First-principles data

Q: What does r2SCAN+rVV10 give for a freestanding sheet of TeO3 (tellurium trioxide) in No. 12 (3 layers)?
A: The ionization energy is 9.58 eV.

Task: estimate the TM result for the (11-20) face of KCaBr3 (potassium calcium bromide) in No. 148 (7.6 Å film).
Answer: ionization energy 6.75 eV

Q: What does HISS give for a freestanding sheet of BSe (boron monoselenide) in No. 160 (4 layers)?
A: The ionization energy is 6.13 eV.

Task: estimate the HSE result for the (001) surface of NiNbO4 in C2/m (6.1 Å film).
Answer: ionization energy 7.94 eV

Task: estimate the GGA-PBEsol result for the (010) face of HfTi2SiO8 in No. 44 (9.7 Å film).
Answer: ionization energy 6.99 eV

Q: What does HSE give for the (010) face of CsTlTeSe2 in No. 12 (8.1 Å film)?
A: The ionization energy is 4.13 eV.

Q: What does revTPSS give for the (100) surface of KAuTe2 in P4/mbm (12.1 Å film)?
A: The ionization energy is 5.17 eV.

Task: estimate the LDA result for a slab cut parallel to the (100) plane of HgZnS2 (about 10 Å thick (on the ordered crystal's own axes), with Se for the outermost S).
Answer: ionization energy 5.84 eV

Q: What does HSE give for the (11-20) face of In3Al2P3Sb2 in No. 160 (8.4 Å film)?
A: The ionization energy is 5.37 eV.

Q: What does HSE12s give for the (11-20) face of LaZrSbO6 in No. 149 (5.4 Å film)?
A: The ionization energy is 7.88 eV.

Q: What does r²SCAN give for the (001) face of AgAuTe in No. 12 (5.6 Å film)?
A: The ionization energy is 5.38 eV.

Q: What does r2SCAN-L give for the (010) face of Cs2SiH2F4 in No. 12 (8.8 Å film)?
A: The ionization energy is 5.63 eV.

Task: estimate the r2SCAN+D3(BJ)-ATM+SOC result for the (010) face of Ba3NF3 in No. 11 (10.0 Å film).
Answer: ionization energy 2.12 eV

Q: What does r2SCAN+D4 give for the (010) face of Hg2Zn2STe3 in No. 8 (4.3 Å film)?
A: The ionization energy is 5.80 eV.

Task: estimate the TASK result for the (001) surface of SrSeO3 in P21/m (6.2 Å film).
Answer: ionization energy 5.74 eV

Q: What does r²SCAN give for a freestanding sheet of Pt3TeS5 (remark: doubtful)?
A: The ionization energy is 5.57 eV.

Q: What does r2SCAN+rVV10 give for a freestanding sheet of Sn3Ge2S2Se8 in No. 8 (1 layer) (remark: doubtful)?
A: The ionization energy is 6.18 eV.

Task: estimate the HSE result for the (11-20) face of GaAl2BP4 in No. 156 (9.2 Å film).
Answer: ionization energy 5.58 eV

Q: What does GGA-PBEsol give for the (010) face of In2B2As3Sb in No. 8 (9.3 Å film)?
A: The ionization energy is 4.67 eV.

Q: What does GGA-PBEsol give for the (100) face of MgH2OCl2 in No. 62 (13.2 Å film)?
A: The ionization energy is 7.27 eV.

Task: estimate the HSE result for the (10-10) surface of Al3AsSb2 in P63mc (7.3 Å film).
Answer: ionization energy 5.26 eV

Q: What does GGA-PBEsol give for the (010) face of CsHgBrI2 in No. 11 (6.7 Å film)?
A: The ionization energy is 6.29 eV.

Q: What does HSE give for the (001) surface of NaSnF2Cl in P21/m (7.7 Å film)?
A: The ionization energy is 6.58 eV.

Q: What does HSEsol give for the (001) face of wolframite indium tantalate (10.3 Å film)?
A: The ionization energy is 7.93 eV.

Task: estimate the mBEEF result for a slab cut parallel to the (110) plane of La2Ti2O7 (lanthanum dititanate) (about 12 Å thick (on the ordered crystal's own axes), with S for the outermost O).
Answer: ionization energy 6.90 eV

Q: What does rSCAN give for the (11-20) face of Pb5STe4 in No. 166 (6.7 Å film)?
A: The ionization energy is 4.49 eV.

Q: What does r2SCAN+D3(BJ) give for the (001) surface of Ca2CdO3 in Immm (15.0 Å film)?
A: The ionization energy is 3.48 eV.

Task: estimate the vdW-DF-cx result for the (100) face of Y2Sc3GaN6 in No. 12 (20.6 Å film).
Answer: ionization energy 2.82 eV

Task: estimate the BEEF-vdW result for the (001) surface of LiCdBO3 in P-1 (5.5 Å film).
Answer: ionization energy 6.14 eV

Task: estimate the LDA result for the (010) face of InAlSe2 in No. 2 (20.2 Å film).
Answer: ionization energy 5.18 eV

Q: What does HISS give for the (11-20) face of MgY2GeO6 in No. 148 (5.4 Å film)?
A: The ionization energy is 7.83 eV.

Q: What does HISS give for the (010) surface of YWN3 in Pmc21 (11.8 Å film)?
A: The ionization energy is 6.02 eV.